Formula & System & Functional & Remark & Result \\
\hline
non-crystalline SiO$_{2}$ with 4.1 surface OH groups per square nanometer & reaction [C2H5O]* + MoO2Cl2 → Cl* + [C2H5O]MoO2Cl at a full inhibitor layer of ethanol (bound by EtOH + OH* → C2H5O* + H2O; 3.4 per nm²), cell footprint 1.45 nm² & optB88-vdW//r2SCAN+rVV10 & not checked against measurements; an unconfirmed saddle; one patch of a glass that a learned potential made; the slab has a lower form & apparent barrier (transition state vs. separated reactants) 0.47 eV; activation energy from the adsorbed state 1.19 eV \\
bare W(110) & reaction [C2H5S]* + Hf(NMe2)4 → NMe2* + [C2H5S]Hf(NMe2)3 (Hf(NMe2)4 = tetrakis(dimethylamido)hafnium) at a full inhibitor layer of ethanethiol (bound by EtSH → C2H5S* + ½ H2; 6.1 per nm²), 1.48 nm² cell & optB88-vdW//r2SCAN+rVV10 & not checked against measurements; from a constrained structure, not a true saddle & apparent barrier (transition state vs. separated reactants) 4.68 eV; activation energy from the adsorbed state 5.39 eV \\
amorphous Si3N4 with 4.3 NH2 and 4.3 NH per nm² & reaction Ru(dmbd)(CO)3 → Ru(dmbd)(CO)2* + CO (Ru(dmbd)(CO)3 = tricarbonyl(2,3-dimethylbutadiene)ruthenium) at a full inhibitor layer of acetylacetone (enol) (bound by Hacac + NH2* → C5H7O2* + NH3; 3.4 per nm²), less one molecule per cell,, 1.16 nm² cell & HSE06-D3(BJ)//r2SCAN+rVV10 & not checked against measurements; a higher saddle may lie on the way; a spectator ligand has slipped on or left its metal; from a constrained structure, not a true saddle; its edge-sharing tetrahedra may be unusually reactive; one patch of a glass that a learned potential made; the constraint may raise the top; the slab has a lower form; the true top may be higher & apparent barrier (transition state vs. separated reactants) 3.09 eV; activation energy from the adsorbed state 3.79 eV; TS energy on the inhibited surface relative to that on the uninhibited surface, each at its best site 2.05 eV \\
bare Ru(0001) & reaction Ru(chd)(CO)3 → C9H7O3Ru* + H* (by C-H scission; Ru(chd)(CO)3 = tricarbonyl(1,3-cyclohexadiene)ruthenium) at a full inhibitor layer of 3-hexyne (bound by hexyne → C6H9* + ½ H2; 3.2 per nm²), 1.57 nm² cell & r2SCAN+rVV10 & not checked against measurements; an unconfirmed saddle; the inhibitors move aside, over an unknown barrier & apparent barrier (transition state vs. separated reactants) 1.44 eV; activation energy from the adsorbed state 1.97 eV; TS energy on the inhibited surface relative to that on the uninhibited surface, each at its best site 4.42 eV \\
bare TiN(100) surface & reaction [C5H7O2]* + RuO4 → [C5H7O2]O2RuO2* at a full inhibitor layer of acetylacetone (enol) (bound by Hacac → C5H7O2* + ½ H2; 3.4 per nm²), cell footprint 1.78 nm² & rev-vdW-DF2//r2SCAN+rVV10 & not checked against measurements & apparent barrier (transition state vs. separated reactants) -0.13 eV; E(adsorbed products) − E(separated reactants) -1.42 eV \\
non-crystalline HfO$_{2}$ with 6.7 surface OH groups per square nanometer & reaction Hf(NEtMe)4 → HfC12H32N4(H)* (in which the surface's O-H bond parts, with what it took from the surface in brackets; Hf(NEtMe)4 = tetrakis(ethylmethylamido)hafnium) at a full inhibitor layer of aniline (bound by aniline + OH* → C6H6N* + H2O; 4.2 per nm²), less one molecule per cell,, cell footprint 1.19 nm² & r2SCAN+rVV10 & not checked against measurements; one patch of a glass that a learned potential made & apparent barrier (transition state vs. separated reactants) -0.80 eV; TS energy on the inhibited surface relative to that on the uninhibited surface, each at its best site 0.81 eV; E(adsorbed products) − E(separated reactants) -1.26 eV \\
non-crystalline Al$_{2}$O$_{3}$ with 7.2 surface OH groups per square nanometer & reaction O-H* + SiH3Cl → O-SiH2Cl* + H2, cell footprint 1.11 nm² & ωB97M-V//r2SCAN+rVV10 & r2SCAN+rVV10 missed its lab check on barriers; a higher saddle may lie on the way; one patch of a glass that a learned potential made; other bonds change too; the slab has a lower form & apparent barrier (transition state vs. separated reactants) 0.23 eV \\